First-principles data

Crystal, Case, Functional, Remark, Initial-state O 1s core-level binding energy shift relative to the O average in the defect-free film [eV], Defect-induced initial-state shift in the O 1s binding energy of the same atom [eV]
low-density non-crystalline InGaZnO4 (mass density 5.53 g/cm³), "O atom (bonded to 1 In and 2 Zn; 3.65 Å from the defect) at an O vacancy holding one H (charge +1; as H on metal; the missing O was bonded to 2 In, 1 Ga and 1 Zn; nearest metals Ga at 1.8 Å, In at 2.2 Å, In at 2.6 Å, Zn at 3.6 Å and Zn at 3.7 Å)", DFT (r2SCAN), "not checked against measurements; a learned potential made the glass; includes a lasting rearrangement of the glass; without the cell's charged background, about 0.2 eV higher per unit of positive charge; with the core hole its sign may differ", -0.26, -0.31